Computed values

HCl on clean Al(111) (coverage 0.91 per nm², reacted: split into Cl (on Al) and H (on Al), 1 Cl-H bond opened) was studied in rev-vdW-DF2 (remark: the same calculation in r2SCAN+rVV10 missed its lab check; other products may be lower), where its ΔE_ads, reactive, from the gas phase (exothermic < 0) equals -1.18 eV.

Within vdW-DF2, O2 on clean Ru(0001) (coverage 0.99 per nm², reacted: split into 2 × O (on Ru), 1 O-O bond opened) (remark: the same calculation in r2SCAN+rVV10 missed its lab check; other products may be lower) is found to have a ΔE_ads, reactive, from the gas phase (exothermic < 0) of -5.58 eV.

Within ωB97M-V//r2SCAN+rVV10, adsorbed NF3 on CH3-terminated amorphous SiO2, with 4.1 CH3 per nm² bonded to surface Si (coverage 0.69 per nm², reacted: split into CH3NF2 (with CH3 from the surface, unbound) and F (on Si), 1 F-N bond opened) (remark: not checked against measurements; one small patch, and a learned potential made the glass; other products may be lower) is found to have a ΔE_ads, reactive, from the gas phase (exothermic < 0) of -3.54 eV.

Within r2SCAN+rVV10, SiH2(NMe2)2 adsorbed on Ir(111), with a quarter layer of O in fcc hollows (2×2) (coverage 0.98 per nm², reacted: split into SiC4H12N2 (on Ir and O), H (on O) and H (on Ir), 2 Si-H bonds opened) (remark: not checked against measurements; other products may be lower) is found to have a ΔE_ads, reactive, from the gas phase (exothermic < 0) of -4.82 eV.

atomic F adsorbed on diamond(100)-(2×1), with one H on each dimer atom (coverage 0.99 per nm², reacted: HF (with H from the surface, unbound)) was studied in r2SCAN+rVV10 (remark: not checked against measurements), where its ΔE_ads, reactive, from the gas phase (exothermic < 0) equals -1.93 eV and its reactive adsorption energy (against half a free F2 molecule) equals -1.07 eV.

Within rev-vdW-DF2, ZnEt2 adsorbed on Mo(110), with half a layer of O in threefold hollows (2×1) (coverage 0.89 per nm², reacted: split into ZnC2H5 (on Mo) and C2H5 (on Mo), 1 Zn-C bond opened) (remark: not checked against measurements; other products may be lower) is found to have a ΔE_ads, reactive, from the gas phase (exothermic < 0) of -1.66 eV.

Within RPBE-D3//r2SCAN+rVV10, Ta(NtBu)(NEt2)3 adsorbed on bare monoclinic ZrO2(-111) (coverage 0.56 per nm², reacted: split into TaC12H29N3 (on O and Zr) and C4H10N (on Zr), 1 Ta-N bond opened) (remark: not checked against measurements; other products may be lower) is found to have a ΔE_ads, reactive, from the gas phase (exothermic < 0) of -2.43 eV.

HF on the bare p(2×2)-reconstructed Si(100) surface with buckled dimers (coverage 0.85 per nm², reacted: split into F (on Si) and H (on Si), 1 F-H bond opened) was studied in RPBE-D3//r2SCAN+rVV10 (remark: the same calculation in r2SCAN+rVV10 missed its lab check; other products may be lower), where its ΔE_ads, reactive, from the gas phase (exothermic < 0) equals -2.59 eV.

amorphous Al2O3 bearing 7.2 OH per nm², with adsorbed CH2 (coverage 0.90 per nm², reacted: CH3 (with H from the surface, on O)) was studied in rev-vdW-DF2//r2SCAN+rVV10 (remark: not checked against measurements; one small patch, and a learned potential made the glass; the surface is metastable, as it has a lower form; other products may be lower), where its ΔE_ads, reactive, from the gas phase (exothermic < 0) equals -4.11 eV.

SiMe3(NEt2) adsorbed on bare θ-TaN(0001), ending in Ta (coverage 1.12 per nm², reacted: split into SiC6H16N (on Ta), CH2 (on Ta) and H (on Ta), 1 Si-C and 1 C-H bonds opened) was studied in vdW-DF2 (remark: the same calculation in r2SCAN+rVV10 missed its lab check; the surface is metastable, as it has a lower form; other products may be lower), where its ΔE_ads, reactive, from the gas phase (exothermic < 0) equals -2.15 eV.

ZnEt2 adsorbed on hydroxylated wurtzite ZnO(0001), with 5.6 bridging OH per nm² (coverage 0.92 per nm², reacted: split into ZnC2H5 (on O) and C2H5 (on Zn), 1 Zn-C bond opened) was studied in RPBE-D3//r2SCAN+rVV10 (remark: not checked against measurements; the slab has an unscreened polarization field; other products may be lower), where its ΔE_ads, reactive, from the gas phase (exothermic < 0) equals -1.95 eV.

HBr on clean Ta(110) (coverage 0.81 per nm², reacted: split into Br (on Ta) and H (on Ta), 1 Br-H bond opened) was studied in vdW-DF2 (remark: the same calculation in r2SCAN+rVV10 missed its lab check; other products may be lower), where its ΔE_ads, reactive, from the gas phase (exothermic < 0) equals -3.17 eV.

adsorbed H2O on a bare monoclinic HfO2 (001) surface (coverage 0.95 per nm², reacted: split into OH (on Hf) and H (on O), 1 O-H bond opened) was studied in ωB97M-V//r2SCAN+rVV10 (remark: the surface is metastable, as it has a lower form; other products may be lower), where its ΔE_ads, reactive, from the gas phase (exothermic < 0) equals -2.63 eV.

Si2Cl6/hydroxylated bixbyite Y2O3(111), bridging OH density 3.1 nm⁻² (coverage 0.52 per nm², reacted: split into Si2Cl5 (on O and Y) and Cl (on Y), 1 Si-Cl bond opened) was studied in r2SCAN+rVV10 (remark: not checked against measurements; other products may be lower), where its ΔE_ads, reactive, from the gas phase (exothermic < 0) equals -5.23 eV.

Si2H6 on clean Cu(111) (coverage 1.14 per nm², reacted: split into 2 × SiH3 (on Cu), 1 Si-Si bond opened) was studied in RPBE (remark: the same calculation in r2SCAN+rVV10 missed its lab check; other products may be lower), where its ΔE_ads, reactive, from the gas phase (exothermic < 0) equals -0.27 eV.

Hf(NMe2)4 adsorbed on fluorinated rutile TiO2(110), with 5.2 terminal F and 5.2 bridging F per nm² (coverage 0.87 per nm², reacted: its Hf on 2 F, rearranged, and in the adsorbate 1 Hf-N and 1 C-H bonds opened and 1 N-H and 1 C-N bonds formed) was studied in r2SCAN+rVV10 (remark: not checked against measurements; electrons probably enter the slab's conduction band, so it's sensitive to the cell and method; depends on the slab's thickness; the surface is metastable, as it has a lower form; other products may be lower), where its ΔE_ads, reactive, from the gas phase (exothermic < 0) equals -4.57 eV.

Within vdW-DF2, WCl6 on clean W(110) (coverage 0.88 per nm², reacted: split into WCl4 (on W) and 2 × Cl (on W), 2 W-Cl bonds opened) (remark: the same calculation in r2SCAN+rVV10 missed its lab check) is found to have a ΔE_ads, reactive, from the gas phase (exothermic < 0) of -5.95 eV.

Within RPBE-D3//r2SCAN+rVV10, HF/4H-SiC(11-20) (bare) (coverage 0.93 per nm², reacted: split into F (on Si) and H (on C), 1 F-H bond opened) (remark: the same calculation in r2SCAN+rVV10 missed its lab check) is found to have a ΔE_ads, reactive, from the gas phase (exothermic < 0) of -3.48 eV.

Within r2SCAN+rVV10, SiMe3Cl adsorbed on bare Ti(0001) (coverage 0.84 per nm², reacted: split into SiC3H7 (on Ti), 2 × H (on Ti) and Cl (on Ti), 1 Si-Cl and 2 C-H bonds opened) (remark: this method missed its lab check; the slab's magnetism is unchecked; the slab's magnetism is probably much exaggerated; other products may be lower) is found to have a ΔE_ads, reactive, from the gas phase (exothermic < 0) of -5.31 eV.

Within rev-vdW-DF2//r2SCAN+rVV10, CH3 adsorbed on Si0.5Ge0.5(100)-(2×1), with one H on each dimer atom (coverage 0.82 per nm², reacted: CH4 (with H from the surface, unbound)) (remark: not checked against measurements; one random arrangement of the alloy; other products may be lower) is found to have a ΔE_ads, reactive, from the gas phase (exothermic < 0) of -1.82 eV.

Within vdW-DF2, HI on clean Co(0001) (coverage 1.19 per nm², reacted: split into I (on Co) and H (on Co), 1 I-H bond opened) (remark: the same calculation in r2SCAN+rVV10 missed its lab check; other products may be lower) is found to have a ΔE_ads, reactive, from the gas phase (exothermic < 0) of -1.91 eV.

NF3 on bare C-type (bixbyite) In2O3(111) (coverage 0.56 per nm², reacted: split into NO (with O from the surface, on O) and 3 × F (on In), 3 F-N bonds opened) was studied in ωB97M-V//r2SCAN+rVV10 (remark: not checked against measurements; other products may be lower), where its ΔE_ads, reactive, from the gas phase (exothermic < 0) equals -6.53 eV.

CH2 on NH-terminated TiN(111), with 1 ML NH in the next-layer N sites (coverage 1.08 per nm², reacted: CH3 (with H from the surface, on N)) was studied in vdW-DF2 (remark: not checked against measurements; an idealized termination; other products may be lower), where its ΔE_ads, reactive, from the gas phase (exothermic < 0) equals -4.03 eV.

Within RPBE-D3//r2SCAN+rVV10, aniline adsorbed on GaN(0001), with OH on three in four of the top Ga atoms and H2O on the rest (coverage 0.95 per nm², reacted: C6H8N (with H from the surface, unbound)) (remark: not checked against measurements; the slab has an unscreened polarization field; the surface is metastable, as it has a lower form; other products may be lower) is found to have a ΔE_ads, reactive, from the gas phase (exothermic < 0) of -0.86 eV.